Ta5Ti3C8 in R3m; rev-vdW-DF2; density of states within about 0.4 eV of the Fermi level 0.291 states/eV per atom
Hf4Se7Te in P3m1; r2SCAN+D3(BJ) (remark: doubtful: the average over energy may be far from the value at the Fermi level itself, and can even change the other way); density of states within about 0.4 eV of the Fermi level 0.153 states/eV per atom
plutonium(II) hydride in Fm-3m, zirconium-on-plutonium substitution (Zr_Pu), 1 in 8; r2SCAN-L (remark: not the ground state); density of states within about 0.4 eV of the Fermi level 0.883 states/eV per atom; spin polarisation near the Fermi level 76.06 %; net spin moment of the cell 37.04 μB; largest spin moment on one atom 5.275 μB
VMo2 in Cmcm, neutral vanadium vacancy (Vac_V), 36-atom cell; HISS; density of states within about 0.4 eV of the Fermi level 0.514 states/eV per atom
MgIr2Sn2 in P2/c, aluminum-on-tin substitution (Al_Sn) (4-fold site), 1 in 12; rMS-RPBEl; density of states within about 0.4 eV of the Fermi level 0.380 states/eV per atom
MgZrIrCo in F-43m, Pt substituting for Co, 1 in 8; r2SCAN meta-GGA; density of states within about 0.4 eV of the Fermi level 0.465 states/eV per atom; spin polarisation near the Fermi level -4.40 %; largest spin moment on one atom 1.337 μB
Mg4Au3Cu in R-3m, palladium-on-gold substitution (Pd_Au) (14-fold site), 1 in 12; r2SCAN+SOC; density of states within about 0.4 eV of the Fermi level 0.269 states/eV per atom
Hf2MoPt in Fm-3m; optB86b-vdW; density of states within about 0.4 eV of the Fermi level 0.421 states/eV per atom
YAuGe in Cmcm; BEEF-vdW; density of states within about 0.4 eV of the Fermi level 0.446 states/eV per atom
Ru2Cl5I in Amm2, neutral chlorine vacancy (V_Cl) (site 3 of 3), 32-atom cell; r2SCAN+rVV10; density of states within about 0.4 eV of the Fermi level 0.668 states/eV per atom
Pt2Ge in I4/mmm, bismuth-on-germanium substitution (Bi_Ge), 1 in 8; DFT-LDA; density of states within about 0.4 eV of the Fermi level 0.288 states/eV per atom
YPt5As in P4/mmm, neutral Pt vacancy (10-fold site), 28-atom cell; rev-vdW-DF2; density of states within about 0.4 eV of the Fermi level 0.301 states/eV per atom